Relaxed structures from a DFT study of an O vacancy near the interface of Al2O3/SiO2 on Si(001)

They can include metastable forms and reference structures, such as a clean host or a free molecule. Learned potentials proposed many of the starting structures, and made any amorphous part.

A periodic cell (Al42H4O118Si118, charge -1, net moment 1 μB), relaxed in r2SCAN:
282
Lattice="10.8885 0 0 0 10.8885 0 -0.3053 0.1939 35.7492" pbc="T T T"
Si 1.014 6.544 0.283
Si 9.126 9.26 0.335
Si 6.564 1.14 0.406
Si 3.587 3.557 0.53
Si 1.984 1.786 0.634
Si 9.792 4.265 0.568
Si 4.302 9.906 0.588
Si 2.666 5.431 1.609
Si 8.126 5.53 1.621
Si 5.486 8.125 1.554
Si 10.82 8.18 1.619
Si 5.417 2.716 1.74
Si 8.106 10.852 1.726
Si 0.134 2.718 1.784
Si 2.851 0.128 2.029
Si 4.081 6.812 2.933
Si 9.55 1.34 3.015
Si 6.813 4.135 3
Si 1.329 9.532 3.033
Si 9.504 6.824 3.058
Si 6.747 9.496 3.074
Si 1.397 4.139 3.153
Si 4.211 1.451 3.324
Si 8.187 2.743 4.357
Si -0.016 5.483 4.449
Si 5.435 5.478 4.367
Si 2.729 8.157 4.356
Si 8.162 8.192 4.423
Si -0.008 10.893 4.42
Si 2.766 2.817 4.539
Si 5.517 10.869 4.541
Si 1.364 1.385 5.784
Si 6.886 1.391 5.808
Si 9.522 4.088 5.782
Si 4.132 4.165 5.846
Si 1.384 6.827 5.779
Si 6.797 6.824 5.763
Si 4.075 9.514 5.792
Si 9.528 9.547 5.795
Si 5.5 2.753 7.14
Si 8.162 5.47 7.13
Si 0.023 8.19 7.131
Si 2.727 10.906 7.134
Si 0.015 2.743 7.158
Si 2.741 5.499 7.18
Si 5.453 8.17 7.159
Si 8.211 10.919 7.18
Si 4.116 1.385 8.474
Si 9.57 1.375 8.538
Si 1.384 4.116 8.529
Si 6.816 4.126 8.51
Si 4.09 6.842 8.548
Si 9.55 6.827 8.492
Si 1.382 9.539 8.499
Si 6.831 9.543 8.518
Si 8.201 2.78 9.832
Si 2.792 2.758 9.859
Si 0.023 5.499 9.889
Si 5.439 5.464 9.884
Si 2.727 8.204 9.897
Si 8.217 8.187 9.882
Si 0.044 10.874 9.874
Si 5.433 10.89 9.854
Si 6.809 1.415 11.123
Si 1.453 1.341 11.164
Si 9.544 4.126 11.22
Si 6.815 6.825 11.208
Si 4.089 4.14 11.298
Si 1.381 6.866 11.298
Si 4.085 9.534 11.273
Si 9.617 9.505 11.281
Si 8.199 0.084 12.425
Si 0.114 2.738 12.435
Si 5.508 2.742 12.557
Si 8.142 5.476 12.581
Si 5.461 8.146 12.597
Si 2.726 10.899 12.635
Si 2.713 5.516 12.697
Si 0.072 8.171 12.783
Si 9.6 1.43 13.724
Si 6.857 9.63 13.76
Si 4.118 1.414 13.892
Si 1.28 4.08 13.956
Si 6.855 4.063 13.979
Si 9.487 6.723 14.047
Si 4.153 6.825 14.111
Si 1.456 9.613 14.197
Si 8.653 3.05 15.11
Si 8.37 8.511 15.107
Si 5.405 10.816 15.134
Si 2.915 2.948 15.186
Si 10.326 4.848 15.244
Si 10.56 10.82 15.245
Si 5.242 5.096 15.346
O 9.588 9.528 15.436
Si 3.201 8.536 15.455
O 4.016 4.063 15.644
O 4.385 9.634 15.629
H 6.048 0.526 16.333
O 8.281 2.212 16.498
O 2.325 2.342 16.589
O 7.678 8.349 16.595
O 10.45 0.666 16.716
H 10.718 5.149 16.651
O 5.814 5.371 16.848
O 2.95 8.156 17.054
Si 9.197 1.336 17.524
Si 8.084 7.837 18.047
O 7.898 6.251 18.073
Si 2.576 2.372 18.173
O 3.866 10.403 18.25
Si 6.519 5.421 18.284
O 8.34 0.28 18.383
Si 3.279 8.904 18.448
O 9.83 2.441 18.528
O 4.151 2.011 18.554
O 9.582 8.09 18.613
O 2.298 3.832 18.845
O 1.63 1.283 18.897
O 6.955 4.016 18.96
O 7.087 8.654 19.16
O 1.855 9.051 19.237
Si 4.345 0.606 19.327
O 5.682 6.149 19.416
O 4.214 8.27 19.559
Al 7.614 10.361 19.716
O 5.853 0.246 19.912
Si 9.951 2.721 20.087
Al 5.75 7.722 20.07
Si 9.691 8.025 20.242
O 0.098 3.924 20.299
Si 1.715 4.044 20.348
Al 1.545 1.029 20.595
Si 7.071 3.806 20.561
O 9.184 9.545 20.64
O 3.499 0.702 20.76
O 10.551 1.338 20.843
O 8.531 3.08 20.759
Si 1.567 8.784 20.776
O 2.157 5.437 20.939
O 8.933 6.792 20.865
O 0.274 7.881 20.855
O 5.897 2.825 21.032
O 2.156 2.682 21.244
O 7.814 0.464 21.329
Al 6.261 1.199 21.434
O 1.38 10.276 21.499
O 7.165 5.052 21.621
Al 9.506 10.97 21.67
O 6.083 7.964 21.757
O 2.537 8.161 21.932
Al 8.814 5.63 22.142
Al 3.564 1.939 22.237
Al 2.866 6.396 22.163
O 4.488 5.834 22.486
O 5.164 1.179 22.803
O 9.866 4.519 22.878
Al 6.272 5.978 23.03
Al 2.37 9.939 23.057
Al 5.59 8.642 23.246
O 10.041 10.859 23.272
O 2.598 0.839 23.372
O 3.369 3.177 23.546
O 8.082 6.456 23.532
O 4.075 9.568 23.488
O 2.348 5.84 23.771
Al 4.028 4.781 23.921
O 5.898 4.556 24.047
O 6.425 10.005 24.091
O 0.521 2.483 24.244
Al 4.956 11.01 24.174
O 5.809 7.282 24.291
Al 10.128 3.754 24.371
O -0.127 7.548 24.437
Al 10.214 1.168 24.489
Al 2.223 2.204 24.527
O 1.691 9.439 24.616
Al 1.057 6.303 24.832
Al 9.029 7.22 24.776
O 8.979 2.365 24.889
O 8.857 8.96 25.02
Al -0.12 9.288 25.214
O -0.037 4.985 25.403
Al 7.349 9.633 25.552
O -0.076 0.179 25.741
O 4.119 4.729 25.698
Al 3.147 9.41 25.701
Al 5.96 4.268 25.785
O 4.179 10.955 25.75
O 3.768 7.791 25.907
O 5.805 2.325 25.969
Al 5.407 7.211 26.02
Al 7.662 2.143 26.216
O 2.693 2.191 26.229
O 7.727 0.25 26.315
O 7.64 3.943 26.359
O 1.508 6.575 26.517
O 8.879 6.758 26.495
O 6.251 8.684 26.625
O 6.309 5.862 26.704
Al 4.356 1.736 26.841
O -0.123 9.071 27.022
Al 0.305 5.357 27.193
Al 3.36 4.711 27.253
Al 8.011 5.399 27.314
O 2.51 9.225 27.352
Al 0.214 10.998 27.481
O 1.678 4.238 27.556
Al 2.627 7.458 27.56
O -0.028 2.076 27.728
Al 9.625 7.937 27.714
O 9.695 4.513 27.8
Al 1.692 2.43 27.899
O 3.919 6.232 27.949
O 8.142 1.922 27.96
O 4.221 3.338 28
O 1.808 0.592 28.082
Al 8.161 10.974 28.066
O 8.211 8.918 28.218
O 4.402 0.725 28.413
Al 6.428 8.766 28.434
Al 9.497 2.878 28.452
O 10.604 6.632 28.463
Al 3.076 10.369 28.52
O 9.817 10.84 28.713
O 4.665 9.065 28.892
O 6.71 10.73 29.008
O 8.121 5.785 29.243
O 6.054 7.139 29.373
O 2.339 7.259 29.423
Si 5.513 0.721 29.717
O 2.303 2.748 29.689
Al 9.942 5.327 29.65
Al 4.163 6.739 29.685
Al 4.082 3.298 29.786
O 9.383 3.598 30.063
O 5.408 2.23 30.221
O 0.848 4.868 30.242
O 2.866 9.9 30.23
O 4.126 5.044 30.422
Si 7.125 6.435 30.402
Si 9.976 10.776 30.368
Si 4.356 9.259 30.532
O 0.593 0.176 30.706
O 9.66 9.252 30.74
Al 1.264 6.728 30.768
O 8.969 0.981 30.894
Si 1.435 3.476 30.951
O 10.276 6.66 30.97
O 5.185 10.581 30.954
O 7.856 7.625 31.223
O 4.383 7.828 31.172
Al 9.469 2.549 31.494
Al 1.723 10.12 31.539
O 6.614 5.487 31.59
Si 9.391 7.91 31.564
O 0.308 2.708 31.742
O 2.769 3.638 31.933
O 1.19 8.433 31.945
Si 3.454 5.122 32.017
O 2.28 6.165 32.049
O 8.355 2.87 32.713
O 2.623 10.916 32.756
O 4.556 5.391 33.119
O 9.806 8.04 33.122
Si 6.176 5.722 33.277
Si 0.487 8.358 33.46
O 6.68 4.374 34.032
O 0.618 9.882 33.978
Si 7.714 3.148 34.122
Si 1.999 10.751 34.217
O 1.102 7.339 34.538
O 6.913 1.888 34.77
O 1.555 1.257 34.894
H 3.633 3.971 34.856
H 9.36 10.197 34.93
O 8.918 3.533 35.125
O 2.966 9.79 35.098
O 7.77 8.342 35.469
O 5.109 0.25 35.709
O 10.516 5.566 35.665
Si 6.649 7.132 35.746

A periodic cell (Al42H4O118Si118, charge +1, net moment 1 μB), relaxed in r2SCAN:
282
Lattice="10.8885 0 0 0 10.8885 0 -0.3053 0.1939 35.7492" pbc="T T T"
Si 0.912 6.503 0.307
Si 9.506 4.376 0.422
Si 6.929 7.091 0.442
Si 9.111 9.321 0.448
Si 6.609 1.09 0.478
Si 1.836 1.805 0.514
Si 3.491 3.563 0.48
Si 4.219 10.001 0.476
Si 10.795 2.733 1.575
Si 2.553 5.398 1.617
Si 5.369 2.734 1.667
Si 5.294 8.243 1.655
Si 10.788 8.181 1.656
Si 8.069 5.559 1.814
Si 2.738 0.177 1.933
Si 8.041 10.821 1.876
Si 9.48 1.385 3.028
Si 3.946 6.808 2.961
Si 1.285 9.562 3.031
Si 1.208 4.099 3.064
Si 6.693 4.124 3.05
Si 4.123 1.469 3.249
Si 9.472 6.882 3.151
Si 6.642 9.504 3.178
Si 10.82 0.033 4.414
Si 8.104 2.757 4.387
Si 5.328 5.493 4.391
Si 2.64 8.18 4.386
Si 2.64 2.813 4.464
Si 10.804 5.468 4.471
Si 8.073 8.199 4.495
Si 5.394 0.028 4.559
Si 1.297 1.393 5.786
Si 6.794 1.408 5.822
Si 9.438 4.101 5.81
Si 3.998 4.163 5.817
Si 1.302 6.835 5.793
Si 6.709 6.816 5.8
Si 3.991 9.531 5.817
Si 9.455 9.585 5.806
Si 5.394 2.773 7.131
Si -0.062 8.205 7.137
Si 8.129 0.052 7.194
Si -0.054 2.751 7.164
Si 2.658 5.509 7.189
Si 8.083 5.475 7.161
Si 5.377 8.188 7.177
Si 2.645 10.92 7.155
Si 4.041 1.398 8.487
Si 9.499 1.39 8.547
Si 1.308 4.127 8.542
Si 6.726 4.129 8.519
Si 9.474 6.843 8.508
Si 1.303 9.547 8.511
Si 6.762 9.554 8.533
Si 4.014 6.853 8.556
Si 8.128 2.792 9.839
Si 2.722 2.772 9.874
Si -0.045 5.515 9.9
Si 5.366 5.478 9.893
Si 2.656 8.214 9.907
Si 8.148 8.201 9.901
Si -0.031 10.885 9.884
Si 5.365 10.905 9.863
Si 6.748 1.422 11.131
Si 1.384 1.35 11.174
Si 9.477 4.141 11.226
Si 6.747 6.831 11.219
Si 4.024 4.155 11.311
Si 1.318 6.873 11.311
Si 4.02 9.546 11.278
Si 9.553 9.516 11.297
Si 8.141 0.097 12.439
Si 0.055 2.756 12.445
Si 5.455 2.758 12.559
Si 8.083 5.488 12.593
Si 5.398 8.161 12.607
Si 2.667 10.911 12.643
Si 2.655 5.532 12.718
Si 0.015 8.181 12.794
Si 9.548 1.442 13.732
Si 6.801 9.639 13.77
Si 4.067 1.431 13.889
Si 1.228 4.09 13.975
Si 6.808 4.065 13.989
Si 9.431 6.736 14.058
Si 4.104 6.842 14.13
Si 1.41 9.614 14.207
Si 8.614 3.06 15.129
Si 8.32 8.529 15.118
Si 5.358 10.842 15.135
Si 2.883 2.966 15.196
Si 10.525 10.829 15.238
Si 10.275 4.865 15.258
Si 5.208 5.113 15.351
O 9.535 9.554 15.435
Si 3.161 8.555 15.483
O 4.33 9.669 15.632
O 3.978 4.088 15.653
H 6.011 0.562 16.323
O 8.276 2.228 16.529
O 2.331 2.343 16.607
O 7.645 8.369 16.615
O 10.451 0.678 16.708
H 10.664 5.171 16.664
O 5.808 5.391 16.843
O 2.946 8.19 17.096
Si 9.212 1.348 17.532
O 7.909 6.265 18.076
Si 8.094 7.851 18.051
Si 2.61 2.383 18.183
Si 6.525 5.435 18.272
O 3.975 10.41 18.272
O 8.372 0.293 18.409
O 9.872 2.439 18.535
Si 3.314 8.944 18.475
O 4.19 2.033 18.562
O 9.602 8.115 18.59
O 1.674 1.292 18.918
O 2.329 3.842 18.859
O 6.956 4.022 18.943
O 7.113 8.665 19.189
Si 4.416 0.636 19.338
O 1.907 9.183 19.275
O 5.694 6.163 19.411
O 4.208 8.272 19.609
Al 7.667 10.366 19.741
O 5.922 0.285 19.94
Si 9.976 2.716 20.094
Al 5.766 7.733 20.065
Si 9.757 8.038 20.212
O 0.121 3.919 20.32
Si 1.737 4.058 20.353
Si 7.097 3.823 20.538
Al 1.589 1.058 20.612
O 9.238 9.546 20.645
O 8.544 3.073 20.748
O 3.563 0.728 20.774
O 9.031 6.786 20.83
O 0.344 7.924 20.831
Si 1.614 8.863 20.801
O 10.586 1.347 20.875
O 2.146 5.469 20.93
O 5.927 2.853 21.06
O 2.2 2.703 21.268
O 7.879 0.451 21.386
Al 6.347 1.232 21.452
O 7.222 5.094 21.567
O 1.427 10.334 21.561
Al 9.578 10.95 21.698
O 6.121 7.939 21.772
O 2.565 8.229 21.981
Al 8.873 5.642 22.109
Al 2.885 6.448 22.112
Al 3.656 1.96 22.212
O 4.509 5.883 22.395
O 5.248 1.188 22.823
O 9.896 4.516 22.868
Al 6.306 6.062 22.898
Al 2.411 9.955 23.119
Al 5.637 8.669 23.252
O 10.153 10.788 23.299
O 2.721 0.853 23.412
O 3.445 3.211 23.526
O 8.154 6.53 23.474
O 4.119 9.579 23.593
O 2.401 5.87 23.73
Al 4.081 4.839 23.827
O 5.941 4.618 23.925
O 6.482 10.009 24.127
Al 5.018 0.15 24.198
O 5.851 7.276 24.243
O 0.588 2.445 24.288
Al 10.178 3.728 24.335
Al 10.305 1.107 24.502
Al 2.308 2.236 24.485
O -0.046 7.6 24.456
Al 9.098 7.262 24.73
O 1.759 9.53 24.738
O 9.039 2.29 24.792
Al 1.119 6.315 24.799
O 8.911 8.979 25.142
Al -0.057 9.298 25.299
O 0.069 4.95 25.355
Al 6.056 4.335 25.641
O 4.212 4.839 25.62
Al 7.374 9.64 25.608
Al 3.27 9.418 25.75
O 4.331 11 25.849
O -0.173 0.16 25.865
O 5.888 2.424 25.884
Al 5.418 7.148 25.931
O 3.8 7.766 25.858
O 7.8 4.039 26.047
Al 7.732 2.24 26.055
O 2.786 2.204 26.199
O 7.579 0.296 26.406
O 9.06 6.687 26.423
O 1.581 6.552 26.502
O 6.322 8.573 26.609
O 6.39 5.855 26.683
Al 4.471 1.799 26.774
Al 3.415 4.746 27.146
Al 0.384 5.31 27.134
O -0.018 9.024 27.141
Al 8.141 5.358 27.165
O 1.755 4.181 27.486
O 2.817 9.193 27.484
Al 2.625 7.442 27.611
Al 0.126 10.902 27.62
Al 1.682 2.359 27.749
Al 9.716 7.815 27.735
O 8.149 2.201 27.822
O 9.838 4.415 27.784
O -0.029 1.955 27.901
O 4.404 3.395 27.872
O 1.827 0.535 27.954
O 3.918 6.233 27.963
Al 7.974 0.483 28.106
O -0.149 6.53 28.445
Al 6.538 8.286 28.361
O 8.236 8.445 28.42
Al 9.553 2.878 28.541
Al 3.118 10.489 28.572
O 4.416 0.928 28.703
O 9.504 10.738 28.68
O 8.262 5.685 29.036
O 5.18 9.207 29.036
O 6.895 0.507 29.405
O 6.02 6.813 29.366
O 2.375 2.665 29.495
O 2.356 7.189 29.521
Al 4.03 3.273 29.553
Al 10.059 5.26 29.617
Al 4.128 6.646 29.738
Si 5.507 0.849 30.012
O 9.397 3.523 30.195
Si 7.179 6.03 30.186
O 3.033 9.822 30.199
O 0.891 4.73 30.291
O 3.976 4.906 30.318
O 0.443 10.324 30.275
Si 9.739 10.444 30.328
O 5.269 2.448 30.647
Si 4.566 9.263 30.556
O 6.636 4.625 30.744
Si 1.458 3.255 30.768
Al 1.343 6.642 30.914
O 10.34 6.566 30.945
O 9.152 9.046 30.893
O 9.046 0.78 31.043
O 4.484 7.802 31.14
O 5.173 10.662 31.175
O 0.478 2.16 31.27
O 7.835 6.862 31.409
Al 1.689 9.884 31.36
Al 9.68 2.301 31.559
Si 9.264 7.617 31.622
Si 5.967 3.632 31.797
O 2.624 3.41 31.893
Si 3.427 4.798 31.944
O 1.207 8.251 31.996
O 2.49 6.033 32.148
O 4.837 4.418 32.648
O 2.322 10.906 32.569
O 6.958 2.91 32.748
O 9.779 7.824 33.14
O 9.368 2.45 33.245
Si 0.433 8.249 33.494
Si 8.018 2.766 34.021
O 0.515 9.777 33.986
Si 1.85 10.745 34.091
O 1.093 7.267 34.573
O 1.428 1.253 34.777
H 3.511 4.087 34.812
O 8.256 4.108 34.893
O 2.974 9.895 34.909
O 7.265 1.691 34.951
H 9.292 10.252 35.013
O 10.342 5.61 35.615
O 7.719 8.393 35.644
O 5.122 0.283 35.665

A periodic cell (Al42H4O118Si118, charge +2), relaxed in r2SCAN:
282
Lattice="10.8885 0 0 0 10.8885 0 -0.3053 0.1939 35.7492" pbc="T T T"
O 8.02 8.189 0.031
Si 0.924 6.5 0.281
Si 9.52 4.363 0.393
Si 4.206 10.048 0.441
Si 6.631 1.095 0.471
Si 1.829 1.805 0.497
Si 3.498 3.554 0.469
Si 9.162 9.354 0.459
Si 7.043 7.229 0.878
Si 10.794 2.726 1.57
Si 2.547 5.382 1.606
Si 10.824 8.182 1.646
Si 5.371 2.721 1.661
Si 5.177 8.266 1.683
Si 2.734 0.185 1.927
Si 8.12 5.471 1.898
Si 8.06 10.835 1.876
Si 9.492 1.386 3.043
Si 3.916 6.767 2.995
Si 1.303 9.556 3.039
Si 1.215 4.082 3.062
Si 6.673 4.081 3.092
Si 4.133 1.455 3.246
Si 9.517 6.9 3.173
Si 6.685 9.485 3.176
Si 10.832 0.025 4.42
Si 8.111 2.735 4.414
Si 5.329 5.478 4.418
Si 2.635 8.169 4.409
Si 2.648 2.795 4.466
Si 10.819 5.443 4.482
Si 8.091 8.181 4.519
Si 5.393 10.89 4.556
Si 1.307 1.382 5.795
Si 6.801 1.376 5.831
Si 3.995 4.144 5.831
Si 9.442 4.089 5.825
Si 1.302 6.822 5.811
Si 6.715 6.802 5.817
Si 3.999 9.511 5.83
Si 9.469 9.581 5.82
Si 5.396 2.75 7.136
Si -0.046 2.739 7.174
Si 2.659 5.493 7.204
Si 8.09 5.462 7.176
Si -0.059 8.192 7.152
Si 5.385 8.174 7.193
Si 2.653 10.908 7.163
Si 8.136 10.923 7.21
Si 4.046 1.382 8.5
Si 6.732 4.109 8.523
Si 9.479 6.831 8.523
Si 1.312 9.533 8.519
Si 6.77 9.539 8.548
Si 9.507 1.377 8.556
Si 1.311 4.112 8.556
Si 4.019 6.838 8.566
Si 8.135 2.779 9.847
Si 2.727 2.759 9.885
Si -0.04 5.503 9.911
Si 5.37 5.459 9.898
Si 2.662 8.201 9.916
Si 8.154 8.188 9.915
Si -0.023 10.872 9.892
Si 5.372 10.891 9.874
Si 6.754 1.41 11.138
Si 1.39 1.336 11.182
Si 9.481 4.13 11.233
Si 6.751 6.816 11.225
Si 4.029 4.142 11.32
Si 1.323 6.861 11.32
Si 4.026 9.533 11.287
Si 9.562 9.504 11.306
Si 8.149 0.087 12.444
Si 0.06 2.746 12.448
Si 5.462 2.746 12.566
Si 8.088 5.476 12.6
Si 5.403 8.147 12.613
Si 2.661 5.521 12.724
Si 2.673 10.899 12.652
Si 0.022 8.17 12.805
Si 9.554 1.434 13.735
Si 6.807 9.628 13.77
Si 4.072 1.42 13.894
Si 1.231 4.081 13.976
Si 6.813 4.055 13.994
Si 9.434 6.725 14.065
Si 4.107 6.831 14.135
Si 1.416 9.605 14.216
Si 8.619 3.051 15.133
Si 8.323 8.52 15.123
Si 5.367 10.832 15.138
Si 2.884 2.955 15.199
Si 10.531 10.822 15.245
Si 10.28 4.855 15.263
Si 5.213 5.104 15.355
O 9.544 9.542 15.419
Si 3.167 8.546 15.491
O 3.981 4.079 15.642
O 4.34 9.655 15.622
H 6.024 0.551 16.323
O 8.277 2.216 16.524
O 2.328 2.336 16.602
O 7.646 8.373 16.614
O 10.451 0.671 16.709
H 10.675 5.162 16.666
O 5.81 5.385 16.84
O 2.949 8.187 17.097
Si 9.212 1.341 17.538
O 7.909 6.266 18.064
Si 8.093 7.853 18.054
Si 2.607 2.381 18.183
Si 6.527 5.436 18.272
O 3.978 10.409 18.264
O 8.368 0.284 18.401
O 9.866 2.437 18.535
Si 3.313 8.946 18.478
O 4.188 2.031 18.552
O 9.603 8.119 18.584
O 2.326 3.844 18.847
O 1.67 1.291 18.913
O 6.957 4.024 18.94
O 7.111 8.665 19.187
Si 4.417 0.636 19.333
O 1.903 9.187 19.269
O 5.694 6.17 19.404
O 4.204 8.273 19.611
Al 7.667 10.365 19.743
O 5.923 0.287 19.935
Si 9.974 2.721 20.094
Al 5.763 7.736 20.067
Si 9.76 8.042 20.207
O 0.12 3.924 20.309
Si 1.736 4.066 20.343
Si 7.095 3.827 20.537
Al 1.586 1.064 20.61
O 9.241 9.551 20.638
O 8.541 3.076 20.747
O 3.561 0.73 20.766
O 9.026 6.793 20.821
O 0.346 7.925 20.827
Si 1.612 8.869 20.796
O 10.585 1.354 20.875
O 2.146 5.478 20.915
O 5.924 2.856 21.056
O 2.201 2.711 21.257
O 7.88 0.453 21.382
Al 6.349 1.235 21.446
O 7.219 5.102 21.559
O 1.42 10.34 21.554
Al 9.58 10.952 21.695
O 6.116 7.95 21.772
O 2.567 8.241 21.977
Al 8.868 5.653 22.103
Al 2.882 6.456 22.101
Al 3.658 1.967 22.201
O 4.507 5.892 22.383
O 5.245 1.188 22.813
O 9.894 4.529 22.86
Al 6.302 6.072 22.89
Al 2.403 9.963 23.114
Al 5.63 8.674 23.254
O 10.156 10.785 23.296
O 2.717 0.861 23.399
O 3.445 3.218 23.515
O 8.147 6.542 23.467
O 4.109 9.582 23.621
O 2.398 5.879 23.719
Al 4.079 4.847 23.814
O 5.938 4.625 23.91
O 6.479 10.014 24.123
Al 5.021 0.162 24.195
O 5.839 7.279 24.241
O 0.581 2.452 24.275
Al 10.171 3.736 24.324
O -0.051 7.609 24.449
Al 10.302 1.113 24.493
Al 2.3 2.246 24.468
Al 9.094 7.273 24.723
O 1.753 9.54 24.734
O 9.032 2.292 24.776
Al 1.112 6.32 24.784
O 8.907 8.988 25.142
O 0.066 4.955 25.347
Al -0.062 9.309 25.291
Al 6.058 4.346 25.625
O 4.213 4.852 25.609
Al 7.371 9.647 25.606
Al 3.276 9.434 25.728
O 4.334 11.021 25.846
O -0.182 0.171 25.86
O 5.886 2.439 25.864
Al 5.416 7.149 25.929
O 3.796 7.773 25.868
Al 7.727 2.25 26.037
O 7.805 4.05 26.025
O 2.777 2.217 26.183
O 7.562 0.304 26.405
O 9.061 6.695 26.418
O 1.58 6.56 26.487
O 6.326 8.572 26.608
Al 4.465 1.819 26.747
O 6.392 5.858 26.679
Al 3.411 4.753 27.131
Al 0.385 5.322 27.122
O -0.023 9.038 27.14
Al 8.14 5.364 27.151
O 1.752 4.19 27.481
O 2.826 9.215 27.468
Al 2.652 7.458 27.562
Al 0.115 10.909 27.615
Al 1.672 2.368 27.732
Al 9.719 7.821 27.728
O 8.134 2.22 27.807
O 9.836 4.427 27.774
O 1.818 0.55 27.947
O -0.038 1.962 27.891
O 4.398 3.398 27.858
O 3.924 6.236 27.95
Al 7.952 0.506 28.103
O -0.149 6.536 28.442
Al 6.547 8.28 28.357
O 8.243 8.434 28.436
Al 9.544 2.887 28.518
Al 3.114 10.509 28.557
O 4.41 0.942 28.716
O 9.481 10.756 28.68
O 8.255 5.678 29.034
O 5.205 9.219 29.037
O 6.899 0.547 29.426
O 6.015 6.81 29.365
O 2.365 2.671 29.488
Al 4.022 3.269 29.535
O 2.359 7.2 29.501
Al 10.05 5.263 29.597
Al 4.123 6.653 29.721
Si 5.498 0.859 30.019
O 9.393 3.52 30.178
Si 7.175 6.028 30.183
O 3.038 9.829 30.182
O 0.431 10.322 30.245
O 0.882 4.735 30.28
O 3.971 4.908 30.303
Si 9.727 10.449 30.32
Si 4.571 9.268 30.544
O 5.249 2.461 30.659
Si 1.451 3.262 30.759
O 6.644 4.626 30.764
Al 1.333 6.639 30.871
O 10.333 6.57 30.935
O 9.148 9.055 30.906
O 9.052 0.775 31.072
O 4.478 7.809 31.131
O 5.166 10.667 31.181
O 0.478 2.167 31.278
Al 1.683 9.882 31.319
O 7.828 6.864 31.409
Al 9.679 2.312 31.536
Si 9.258 7.617 31.61
Si 5.936 3.643 31.797
O 2.61 3.426 31.892
Si 3.41 4.816 31.92
O 1.196 8.262 31.982
O 2.472 6.049 32.126
O 4.815 4.451 32.645
O 2.279 10.904 32.55
O 6.886 2.912 32.792
O 9.775 7.813 33.139
O 9.344 2.514 33.219
Si 0.431 8.24 33.471
Si 7.996 2.787 34.003
O 0.508 9.754 34.019
Si 1.825 10.741 34.068
O 1.1 7.256 34.555
O 1.409 1.246 34.773
H 3.533 4.08 34.808
O 8.221 4.126 34.904
O 2.982 9.917 34.882
O 7.308 1.691 34.968
H 9.256 10.207 34.953
O 10.332 5.621 35.611
O 5.151 0.275 35.659
